| Compound | Space group | System | Functional | Remark | Result |
|---|---|---|---|---|---|
| bare GaAs (110) substrate | - | C atom (bonded to 3 H and Pt; C-Pt 2.06 Å; one of 2 alike) of intact adsorbed Pt(MeCp)Me3, coverage 0.74 per nm² | r2SCAN ΔSCF on r2SCAN+rVV10 geometries | its lab check passed, but had no case like this; partly dissociated, with a bond stretched by over 18%; a charge-transfer final state, so the main line may lie higher | BE(C 1s) relative to E_vac of the surface prior to adsorption (single-line experimental calibration) 288.43 eV |
| low quartz (silicon dioxide) | - | (C_O + As_Si) complex, net spin 0 μB at charge -1 and 1 μB at charge -2, in a metastable form at charge -1 | HISS | it has rearranged away from the named sites; one charge is never the lowest (negative U); the pair isn't bound at some charges; from an extrapolated curve; such values missed their lab check | structural relaxation energy of the q = -2 state from the atomic positions of the q = -1 state 3.08 eV; S (q = -2, from the q = -1 geometry) 94 |
| BHF2* → BF2* + H* on Rh(111) | - | - | RPBE//rev-vdW-DF2 | no saddle, as the path falls straight to the products; a reactant or product has no intact minimum | energy of the highest point on the proposed path relative to the gas-phase reactant 0.01 eV |
| HfSiO4 | I41/amd | F on O's site next to P on Si's site, charge -1, spin 1/2, about C1 symmetry, nucleus: O with 1 P at 1.78 Å and 2 Hf at 2.04 to 2.08 Å, 1.78 Å from the atom with the most spin | hybrid DFT (HSE06) | this charge is never the stable one | smallest-magnitude principal value of the ¹⁷O hyperfine tensor -103 MHz; intermediate-magnitude principal value of the ¹⁷O hyperfine tensor -104 MHz; ¹⁷O principal hyperfine coupling constant (largest in magnitude) -163 MHz; core-polarization contribution to the ¹⁷O isotropic hyperfine coupling constant 14.5 MHz |
| gas-phase oxygen transfer Ir(EtCp)(CO) + N2O → IrO(EtCp)(CO) + N2 | - | - | transition-state theory with Eckart tunneling on ωB97M-V//ωB97X-D3(BJ) | this method missed its lab check on rates; needs a change of spin, so may be far slower; another path, which needs no crossing of spins, may set the rate; overstated, as the saddle lies below the reactants; strong spin-orbit coupling is left out; a far lower saddle may exist | log10 per-collision reaction probability (singlet PES, HPL, 100 °C) -3.0; log10 per-collision reaction probability (singlet PES, HPL, 200 °C) -3.6; log10 per-collision reaction probability (singlet PES, HPL, 300 °C) -4.0; log10 per-collision reaction probability (singlet PES, HPL, 400 °C) -4.3 |
| amorphous In-Zn oxide (In:Zn = 1:2) | - | O atom (bonded to 3 In; 2.86 Å from the defect) at an O vacancy holding two H (charge 0; as two H on metals; the missing O was bonded to 2 In and 2 Zn; nearest metals Zn at 1.9 Å, In at 2.4 Å, Zn at 2.6 Å, In at 2.8 Å and Zn at 3.0 Å) | HSE06 on r2SCAN geometries | such values missed their lab check; a learned potential made the glass | oxygen-17 quadrupolar coupling C_Q 5.27 MHz |
| clean cubic TaN(100) in a distorted geometry | - | C atom (bonded to 3 C and Ru) of intact adsorbed Ru(EtCp)2, coverage 0.65 per nm² | PBEsol ΔSCF on r2SCAN+rVV10 geometries | not checked against measurements; the thin slab distorts; the surface is metastable, as it has a lower form; a lower magnetic state wasn't used; partly dissociated, with a bond stretched by over 18%; the slab is probably too thin, so it may be 0.4 eV off; a bond of the surface opens | core-level C 1s binding-energy shift (relative to C bonded to 3 C and Ru in gaseous Ru(EtCp)2, after adding the adsorbate-free surface's work function) -1.77 eV |
| monoclinic hafnium dioxide | P2_1/c | Re_Hf, charge +3, atom: Hf with 7 O at 2.03 to 2.29 Å, 4.0 Å from the defect | DFT (r2SCAN) | - | QTAIM atomic charge of Hf in the ground state 2.67 e; shift in the QTAIM atomic charge of Hf from its value in the defect-free crystal 0.02 e |